DFT results

* PdAuSn6Bi2 in P2, +2.4% biaxial strain in the (100) plane, other dimensions held: DFT-PBEsol mean distance to the nearest neighbour 2.854 Å, shortest distance from Pd to its first shell of neighbours 2.805 Å, longest distance from Pd to its first shell of neighbours 2.910 Å